When the reaction [C4H7O]* + HfCl4 → Cl* + [C4H7O]HfCl3* at a full inhibitor layer of butanoic acid (bound by nPrCOOH → C4H7O* + O* + ½ H2; 4.0 per nm²) on W (110), bare (1.48 nm² surface unit cell) is calculated with optB88-vdW//r2SCAN+rVV10 (remark: not checked against measurements), the TS energy relative to separated reactants is -0.55 eV, the activation energy from the adsorbed state is 0.59 eV and the energy of the adsorbed products relative to the separated reactants is -0.65 eV.
When the reaction [C4H10O3P]H* + Hf(OtBu)4 → [C4H10O3P]Hf(OtBu)3* + tBuOH (Hf(OtBu)4 = tetrakis(tert-butoxo)hafnium) at a full inhibitor layer of butylphosphonic acid (bound by BuPO3H2 → PC4H10O3* + ½ H2; 5.7 per nm²) on Ru (0001), bare (1.57 nm² surface unit cell) is calculated with r2SCAN+rVV10 (remark: not checked against measurements; from a constrained structure, not a true saddle; its electronic state is in doubt; the reference layer relaxed to a lower form), the TS energy relative to separated reactants is 4.27 eV and the activation energy from the adsorbed state is 5.05 eV.
When the reaction Mo(NMe2)4 → C8H23MoN4* + H* (by C-H scission, on the surface's metal atoms; Mo(NMe2)4 = tetrakis(dimethylamido)molybdenum) at a full inhibitor layer of acetic acid (bound by AcOH → C2H3O2* + ½ H2; 5.6 per nm²) on clean TiN(100) surface (1.78 nm² surface unit cell) is calculated with optB88-vdW//r2SCAN+rVV10 (remark: not checked against measurements; from a constrained structure, not a true saddle), the TS energy relative to separated reactants is 2.64 eV and the transition-state energy difference between the inhibited and uninhibited surfaces (inhibited − uninhibited, each at its best site) is 5.31 eV.
When the reaction N-H* + Mo(C6H6)2 → N-Mo(C6H6)(C6H6·H)* on β-Si3N4(0001) with 6.0 OH and 6.0 NH per nm² (1.50 nm² cell) is calculated with HSE06-D3(BJ)//r2SCAN+rVV10 (remark: r2SCAN+rVV10 missed its lab check on barriers; a higher saddle may lie on the way; a lower path may exist; a structure isn't fully relaxed; from a constrained structure, not a true saddle; its electronic state is in doubt; the path was followed in a higher electronic state; the saddle may be that of another motion; the slab has a lower form), the TS energy relative to separated reactants is 1.94 eV.
When the reaction MoCp2H2 → C10H11Mo* + H* (by C-H scission; MoCp2H2 = bis(cyclopentadienyl)dihydridomolybdenum) at a full inhibitor layer of butanethiol (bound by BuSH → C4H9S* + ½ H2; 5.9 per nm²), less one molecule per cell, on bare Mo(110) (1.54 nm² cell) is calculated with rev-vdW-DF2//r2SCAN+rVV10 (remark: not checked against measurements; the inhibitors move aside, over an unknown barrier; the top may be a constrained point on the way into the layer), the TS energy relative to separated reactants is 0.80 eV and the transition-state energy difference between the inhibited and uninhibited surfaces (inhibited − uninhibited, each at its best site) is 3.55 eV.
When the reaction [C5H9N2]* + RuO4 → [C5H9N2]O2RuO2* at a full inhibitor layer of 1,3-dimethylimidazol-2-ylidene (bound by IMe + H* → C5H9N2*; 0.7 per nm²) on model SiOCH: methylated a-SiO$_{2}$, 2.8 Si-CH$_{3}$ nm⁻², 1.4 OH nm⁻² (1.45 nm² surface unit cell) is calculated with optB88-vdW//r2SCAN+rVV10 (remark: not checked against measurements; an unconfirmed saddle; one patch of a glass that a learned potential made; the slab may have a lower form), the TS energy relative to separated reactants is 0.16 eV and the activation energy from the adsorbed state is 0.69 eV.
When the reaction O-H* + AlMe3 → O-AlMe2* + CH4 (AlMe3 = trimethylaluminium) at a full inhibitor layer of acetic acid (bound by AcOH + OH* → C2H3O2* + H2O; 5.4 per nm²), less one molecule per cell, on a-Al$_{2}$O$_{3}$ (7.2 OH/nm²) (1.11 nm² surface unit cell) is calculated with ωB97M-V//r2SCAN+rVV10 (remark: not checked against measurements; an unconfirmed saddle; one patch of a glass that a learned potential made; the reference layer relaxed to a lower form; the slab has a lower form), the TS energy relative to separated reactants is -0.24 eV, the activation energy from the adsorbed state is 1.29 eV and the transition-state energy difference between the inhibited and uninhibited surfaces (inhibited − uninhibited, each at its best site) is 1.09 eV.
We ran HSE06-D3(BJ)//r2SCAN+rVV10 on the reaction [C4H10O3P]H* + HfCl4 → [C4H10O3P]HfCl3* + HCl at a full inhibitor layer of butylphosphonic acid (bound by BuPO3H2 + OH* → PC4H10O3* + H2O; 4.5 per nm²) on hydroxylated monoclinic ZrO$_{2}$(-111) with 4.5 bridging OH nm⁻² (1.33 nm² surface unit cell) (remark: not checked against measurements; an unconfirmed saddle; the reference layer relaxed to a lower form) and found that its TS energy relative to separated reactants is 0.12 eV and its activation energy from the adsorbed state is 1.53 eV.
We ran rev-vdW-DF2//r2SCAN+rVV10 on the reaction O-H* + Hf(MeCp)2Me(OMe) → O-Hf(MeCp)2Me* + MeOH (Hf(MeCp)2Me(OMe) = methoxo(methyl)bis(methylcyclopentadienyl)hafnium) at a full inhibitor layer of butanethiol (bound by BuSH + OH* → C4H9S* + H2O; 3.3 per nm²) on a-HfO$_{2}$ (6.7 OH/nm²) (1.19 nm² surface unit cell) (remark: not checked against measurements; a surface atom is drawn up, over an unknown barrier; an unconfirmed saddle; one patch of a glass that a learned potential made) and found that its TS energy relative to separated reactants is 0.91 eV, its activation energy from the adsorbed state is 1.83 eV and its transition-state energy difference between the inhibited and uninhibited surfaces (inhibited − uninhibited, each at its best site) is 1.40 eV.
When the reaction Si-Si + H2O → Si-OH + H-Si of one molecule with one Si-Si bond in x = 1.75 composition of a-SiOₓ modeled by Si$_{40}$O$_{70}$ (at one 2.35 Å bond picked for a low product and as typical, with the attacked Si bonded to 3 O and 1 Si, and the leaving Si to 3 O and 1 Si at angles of 102°, 103° and 132° to the bond) is calculated with r2SCAN on r2SCAN+rVV10 geometries (remark: barely checked against measurements; the glass is a bond-switching model; other bonds change too; probably about 0.2 eV too low, to judge by coupled cluster on molecules), the E$_{TS}$ (vs. free gas + empty glass) is 1.97 eV and the activation energy relative to the molecule's lowest-energy state next to the bond is 2.39 eV.
When the reaction Si-O + H2 → Si-H + H-O of one molecule with one Si-O bond in CH$_{2}$-bridged OSG (SiCOH) with CH$_{2}$ at 25% of the bridging sites (modeled as Si$_{32}$C$_{16}$O$_{48}$H$_{32}$) (representative scissile bond of 1.63 Å, attacked Si center 4-fold coordinated by O, departing O 2-fold by Si with a bond angle of 144°) is calculated with r2SCAN+rVV10 (remark: barely checked against measurements; the glass is a bond-switching model; probably about 0.2 eV too low, to judge by coupled cluster on molecules), the E$_{TS}$ (vs. free gas + empty glass) is 2.86 eV and the activation energy relative to the molecule's lowest-energy state next to the bond is 2.96 eV.
When the reaction [C5H9O2]* + HfCl4 → Cl* + [C5H9O2]HfCl3* at a full inhibitor layer of pivalic acid (bound by tBuCOOH → C5H9O2* + ½ H2; 3.4 per nm²) on bare Cu(111) (1.48 nm² cell) is calculated with optB88-vdW//r2SCAN+rVV10 (remark: not checked against measurements; the top may be a constrained point on the way into the layer), the TS energy relative to separated reactants is 0.26 eV.
When the reaction HfCl4 → HfCl3* + Cl* at a full inhibitor layer of (dimethylamino)trimethylsilane (bound by SiMe3(NMe2) + H* → SiC3H9* + C2H7N; 2.5 per nm²), less one molecule per cell, on disordered RuO2 layer on Ru(0001), with 3.8 OH per nm² (a model of ruthenium's native oxide) (1.57 nm² cell) is calculated with optB88-vdW//r2SCAN+rVV10 (remark: not checked against measurements; its electronic state is in doubt; one patch of a glass that a learned potential made), the TS energy relative to separated reactants is -0.89 eV, the activation energy from the adsorbed state is 1.49 eV, the transition-state energy difference between the inhibited and uninhibited surfaces (inhibited − uninhibited, each at its best site) is 0.97 eV and the energy of the adsorbed products relative to the separated reactants is -1.89 eV.